Crystal  Case  Method  Remark  NQCC C_Q for ¹⁷O [MHz]  Electric field gradient asymmetry parameter
low-density non-crystalline InGaZnO4 (mass density 5.53 g/cm³)  O atom (bonded to 2 In and 1 Zn; 3.54 Å from the defect) at interstitial H (charge -1; as a hydroxyl; nearest metals Ga at 2.6 Å, Ga at 2.7 Å, Zn at 2.8 Å, In at 2.9 Å and In at 3.0 Å)  r2SCAN meta-GGA  such values missed their lab check; a learned potential made the glass; metals trap two of the electrons, and in HSE06 such forms are almost never as stable as charge +1; includes a lasting rearrangement of the glass  3.73  0.49